Calculated properties

When TiScN2 (space group P4/mmm) is calculated with r²SCAN, the incompressibility is 251 GPa.
When TaTi4N4 (space group I4/m) is calculated with r2SCAN+rVV10, the incompressibility is 276 GPa.
When Al2InPd8 (space group C2/m) is calculated with r²SCAN, the incompressibility is 163 GPa.
When BeNa2SiO4 (space group Pca21) is calculated with r²SCAN, the incompressibility is 97 GPa.
When nickel phosphorus triselenide (space group C2/m) is calculated with r2SCAN+rVV10, the incompressibility is 36 GPa.
We ran r2SCAN+rVV10 on ZnCu2SiTe3S (space group Cm) and found that its incompressibility is 66 GPa.
We ran r²SCAN on Cu8Ga7IrO16 (space group P1) and found that its incompressibility is 93 GPa.
We ran r2SCAN+rVV10 on HfSe (space group P-6m2) and found that its incompressibility is 141 GPa.
We ran r²SCAN on LaCO (space group C2/m) and found that its incompressibility is 92 GPa.
We ran r2SCAN+rVV10 on Ba5As3O12F (space group P63/m) and found that its incompressibility is 69 GPa.
We ran r2SCAN+rVV10 on ZnMoO4 (space group P2/c) and found that its incompressibility is 158 GPa.
When Zr6ON2 (space group P-31m) is calculated with r²SCAN, the incompressibility is 170 GPa.
When KGe3AsP2 (space group Pnma) is calculated with r2SCAN+rVV10, the incompressibility is 20 GPa.
We ran r²SCAN on Co5Ru11 (space group P4/mmm) and found that its incompressibility is 275 GPa.
We ran r2SCAN+rVV10 on Ba2LaAg5S6 (space group C2/m) and found that its incompressibility is 59 GPa.
We ran r2SCAN+U on MnCo4Ba5O14 (space group P21) and found that its incompressibility is 108 GPa.